DFT results

BiAsO4 [P21/c], electrons by HSE06 + SOC → absolute Seebeck coefficient S(T = 900 K) at doping level N = 1e+18 cm⁻³ -715 uV/K, absolute Seebeck coefficient S(T = 900 K) at doping level N = 1e+19 cm⁻³ -517 uV/K, absolute Seebeck coefficient S(T = 900 K) at doping level N = 1e+20 cm⁻³ -320 uV/K, absolute Seebeck coefficient S(T = 900 K) at doping level N = 1e+21 cm⁻³ -134 uV/K
AuMn3N [#221] by r2SCAN → root-mean-square displacement of Mn along one axis at 298 K 0.069 Å, root-mean-square displacement of Au along one axis at 298 K 0.071 Å, root-mean-square displacement of N along one axis at 298 K 0.064 Å
SnLi2TeO6 [#34] by r2SCAN → largest ω_LO among the polar modes 785 1/cm
Zn2S2O7 [#2] by r2SCAN → vibrational Helmholtz energy A_vib at 50 K 83 meV/atom, vibrational Helmholtz energy A_vib at 100 K 81 meV/atom, vibrational Helmholtz energy A_vib at 200 K 71 meV/atom, vibrational Helmholtz energy A_vib at 298 K 55 meV/atom, vibrational Helmholtz energy A_vib at 600 K -29 meV/atom, vibrational Helmholtz energy A_vib at 1000 K -192 meV/atom